DFT results

formula & symmetry & method & remark & calculated E$_{gap}$ [eV] \\
\hline
YVSe$_2$Te$_2$ & P$\bar{6}$m2, No. 187 & PBE+D3(BJ) & not the ground state & 0.00 \\